First-principles data

DFT (PBEsol) run on Fe₂KAs₂ (space group I4/mmm, No. 139) finished: lattice constant a = 3.689 Å, lattice constant c = 13.86 Å, density = 5.293 g/cm³, mean distance to the nearest neighbour = 2.513 Å, shortest distance between two atoms = 2.308 Å; vs experimental value: a = 3.842, c = 13.861 Å (ThCr2Si2 type, X-ray diffraction)
DFT (PBE) run on SiGe (space group Cm, No. 8) finished: lattice constant a = 6.871 Å, lattice constant b = 3.967 Å, lattice constant c = 22.80 Å
PBE+D3(BJ) run on HfZrSeTe3 (space group P3m1), Br substituting for Te (site 2 of 6), 1 in 18 finished: lattice constant a = 3.825 Å, lattice constant c = 25.83 Å, mean distance from the doped site to its 3 nearest neighbours = 2.798 Å, change in volume per atom = 0.029 %
r2SCAN+D3(BJ) run on Ga₂In₂STe₃ (space group P3m1, No. 156) finished: lattice constant a = 4.084 Å, lattice constant c = 17.10 Å